crystal  case  theory  remark  result
Ti(NH<sub>3</sub>)Br<sub>2</sub>(a) → TiBr<sub>2</sub>(a) + NH<sub>3</sub>(a), TiN(100), N/Ti termination  -  harmonic transition-state theory on RPBE//rev-vdW-DF2  -  log10 of the forward rate coefficient in s⁻¹ at 200 °C 9.1; log10 of the forward rate coefficient in s⁻¹ at 300 °C 9.7; log10 of the forward rate coefficient in s⁻¹ at 400 °C 10.1; log10 of the site-normalized backward rate constant in s⁻¹ at unit coverages, 300 °C 10.6
surface reaction AlH<sub>2</sub>(N(CH<sub>3</sub>)<sub>3</sub>)(ads) → AlH<sub>2</sub>(ads) + N(CH<sub>3</sub>)<sub>3</sub>(ads) on W(110)  -  harmonic transition-state theory on rev-vdW-DF2  this method missed its lab check on barriers  log10 of the forward rate coefficient in s⁻¹ at 200 °C 2.0; log10 of the forward rate coefficient in s⁻¹ at 300 °C 4.0; log10 of the forward rate coefficient in s⁻¹ at 400 °C 5.5; log10 of the site-normalized backward rate constant in s⁻¹ at unit coverages, 300 °C 7.3
the reaction Rh(CH2CHCH2)* → Rh(CH2CHCH)* + H* on Rh(211)  -  harmonic transition-state theory on RPBE//rev-vdW-DF2  -  log10 of the forward rate coefficient in s⁻¹ at 200 °C 9.2; log10 of the forward rate coefficient in s⁻¹ at 300 °C 9.8; log10 of the forward rate coefficient in s⁻¹ at 400 °C 10.3; log10 of the site-normalized backward rate constant in s⁻¹ at unit coverages, 300 °C 9.4
reaction Ir(chd)* + O* → Ir(cyclo[CH2CHCHCHCHCH])* + OH* on Ir(111)  chd: 1,3-cyclohexadiene  harmonic transition-state theory on rev-vdW-DF2  this method missed its lab check on barriers  lg(k<sub>f</sub>/s⁻¹) at 200 °C, site-normalised, unit coverages 2.1; lg(k<sub>f</sub>/s⁻¹) at 300 °C, site-normalised, unit coverages 4.0; lg(k<sub>f</sub>/s⁻¹) at 400 °C, site-normalised, unit coverages 5.3; log10 of the site-normalized backward rate constant in s⁻¹ at unit coverages, 300 °C 5.3
decomposition of the HCl adsorbate to Cl and H adatoms on aluminum-terminated Al<sub>3</sub>Ta(110)  -  harmonic transition-state theory on r2SCAN+rVV10//rev-vdW-DF2  the same calculation in rev-vdW-DF2 missed its lab check on barriers  log10 of the forward rate coefficient in s⁻¹ at 200 °C 11.4; log10 of the forward rate coefficient in s⁻¹ at 300 °C 11.5; log10 of the forward rate coefficient in s⁻¹ at 400 °C 11.6; log10 of the probability of reaction per surface impingement from the gas at 300 °C -0.4
the reaction CH3C(CH)CH3* → CH3C(C)CH3* + H* on Ru(0001)  -  harmonic transition-state theory on RPBE//rev-vdW-DF2  -  log10 of the forward rate coefficient in s⁻¹ at 200 °C 12.9; log10 of the forward rate coefficient in s⁻¹ at 300 °C 13.0; log10 of the forward rate coefficient in s⁻¹ at 400 °C 13.1; log10 of the site-normalized backward rate constant in s⁻¹ at unit coverages, 300 °C 7.5
bond cleavage in adsorbed CH<sub>3</sub>CH<sub>2</sub>CH<sub>3</sub> yielding CH<sub>3</sub>CH<sub>2</sub>CH<sub>2</sub>* + H* on the Mo/Si termination of tetragonal MoSi<sub>2</sub>(110)  -  harmonic transition-state theory on rev-vdW-DF2  this method missed its lab check on barriers  log10 of the forward rate coefficient in s⁻¹ at 200 °C 2.6; log10 of the forward rate coefficient in s⁻¹ at 300 °C 4.2; log10 of the forward rate coefficient in s⁻¹ at 400 °C 5.4; log10 of the site-normalized backward rate constant in s⁻¹ at unit coverages, 300 °C 7.6; log10 of the probability of reaction per surface impingement from the gas at 300 °C -7.0
ScCl3 + AlCl2 → AlCl3 + ScCl2 reaction with all species adsorbed on Al/Sc-terminated Al3Sc(111)  -  harmonic transition-state theory on RPBE//rev-vdW-DF2  the barrier may be too low, as DFT didn't follow the whole path  lg(k<sub>f</sub>/s⁻¹) at 200 °C, site-normalised, unit coverages 3.5; lg(k<sub>f</sub>/s⁻¹) at 300 °C, site-normalised, unit coverages 5.2; lg(k<sub>f</sub>/s⁻¹) at 400 °C, site-normalised, unit coverages 6.3; log10 of the site-normalized backward rate constant in s⁻¹ at unit coverages, 300 °C 13.1
elementary step SiFI* → SiI* + F* over the silicon-terminated (021) facet of C49-phase TiSi<sub>2</sub> (axis convention a < c < b)  -  harmonic transition-state theory on r2SCAN+rVV10//rev-vdW-DF2  the same calculation in rev-vdW-DF2 missed its lab check on barriers  log10 of the forward rate coefficient in s⁻¹ at 200 °C 3.2; log10 of the forward rate coefficient in s⁻¹ at 300 °C 4.9; log10 of the forward rate coefficient in s⁻¹ at 400 °C 6.1; log10 of the site-normalized backward rate constant in s⁻¹ at unit coverages, 300 °C 2.7
reaction Ni(Cp)* → Ni* + (Cp)* on Ni-terminated δ-Ni2Si(100) (axes b < a < c)  -  harmonic transition-state theory on r2SCAN+rVV10//rev-vdW-DF2  the same calculation in rev-vdW-DF2 missed its lab check on barriers; the saddle has no imaginary mode on a rigid slab  log10 of the forward rate coefficient in s⁻¹ at 200 °C 6.0; log10 of the forward rate coefficient in s⁻¹ at 300 °C 7.3; log10 of the forward rate coefficient in s⁻¹ at 400 °C 8.2; log10 of the site-normalized backward rate constant in s⁻¹ at unit coverages, 300 °C 10.9
SiH<sub>2</sub>Cl<sub>2</sub>_ads → SiH<sub>2</sub>Cl_ads + Cl_ads on silicon-terminated NiSi<sub>2</sub>(111)  -  harmonic transition-state theory on RPBE//rev-vdW-DF2  the reactant is unbound in this method, so this means little  log10 of the forward rate coefficient in s⁻¹ at 200 °C 3.4; log10 of the forward rate coefficient in s⁻¹ at 300 °C 4.9; log10 of the forward rate coefficient in s⁻¹ at 400 °C 6.0
SiBr<sub>3</sub>I* → SiBr<sub>2</sub>I* + Br* on the Si-terminated tetragonal WSi<sub>2</sub>(112) surface  -  harmonic transition-state theory on rev-vdW-DF2  this method missed its lab check on barriers; an adsorbate has partly split; the barrier may be far too high, as the path may not begin at the reactant's lowest pose; the saddle is mainly another motion than the bond's breaking  log10 of the forward rate coefficient in s⁻¹ at 200 °C 5.1; log10 of the forward rate coefficient in s⁻¹ at 300 °C 6.3; log10 of the forward rate coefficient in s⁻¹ at 400 °C 7.3